According to r²SCAN, Sc5Zr4 (I4/mmm) has a ħω_p of 2.13 eV, an RMS Fermi velocity of 1.92 ×10⁵ m/s and a λ × ρ0 of 22.5 ×10⁻¹⁶ Ω m².